SnMn2SeS2 (space group C2/m) / DFT (PBEsol) (remark: not the ground state) / average nearest-neighbor distance at the 4-coordinate Mn site 2.322 Å
monoclinic Cu₂MnSiSSe₃ (space group No. 8) / r2SCAN meta-GGA / average nearest-neighbor distance at the 4-coordinate Mn site 2.522 Å
monoclinic HgMnSSe (space group No. 8) / HSE06 hybrid DFT / average nearest-neighbor distance at the 4-coordinate Mn site 2.513 Å
Mn6S3SeTe2 (space group Cm), on the lattice of Zn6S3SeTe2 / DFT (PBEsol) / average nearest-neighbor distance at the 4-coordinate Mn site 2.479 Å
monoclinic Mn₄Hg₂SeTe₅ (space group No. 8) / r2SCAN meta-GGA / average nearest-neighbor distance at the 4-coordinate Mn site 2.727 Å